Computed values

Q: What does LAK with a full core hole on r²SCAN geometries give for an O atom (neighbours Ga at 1.87 Å (which has 4 O), Zn at 2.01 Å (4 O), Zn at 2.08 Å (4 O), In at 2.30 Å (6 O)) in amorphous InGaZnO4 quenched at 270 K/ps (pristine, quenched model 5, 1 eV broadening, energies calibrated against the measured ZnO peak) (remark: not checked against measurements; a learned potential made the glass)?
A: The σ_peak of the O K-edge absorption (single peak) is 1.57 Mb.